r2SCAN+rVV10 predicts that a bilayer of α-In2Se3-type Al2Te3 (fourfold side down) midway between AbBcA BcCaB and AbBcA CaAbC stacking (sites lettered from the bottom, anions in capitals) (remark: not checked against measurements; rough, as the gap is nearly or fully closed) has a relative energy with respect to AbBcA BcCaB stacking of 20.02 meV per unit cell, a d_int (distance between the layers' facing atomic planes) of 3.704 Å and an out-of-plane potential difference (top minus bottom, in vacuum) of -2522.1 mV.

optB88-vdW//rev-vdW-DF2 gives the reaction Zr(CH3O)(MeCp)* → Zr(CH3O)* + (MeCp)* on Si-terminated ZrSi2(021) (axes c < a < b) (remark: this method puts whole depositions too far uphill) a reaction energy with each species adsorbed separately of 1.11 eV.

r²SCAN gives the silver-vacancy pair (AgZn–VZn) in wurtzite zinc monoxide (space group P6_3mc) (charge -1, atom: O with 2 Zn at 1.90 Å and 1 Ag at 1.93 Å, 1.9 Å from the defect) a ground-state Bader charge of O of -1.04 e.

r2SCAN+rVV10 predicts that the ligand transfer F* + SiCl(CH3)3 → Cl* + SiF(CH3)3, which hands Cl to a top Al atom (originally bonded to 5 F) on α-AlF3(01-12) at its fivefold site (1.92 nm² cell) (remark: not checked against measurements) has an E_ads before reaction (negative = bound) of -1.15 eV and a ΔE_rxn (separated reactants → adsorbed products, before desorption) of -1.20 eV.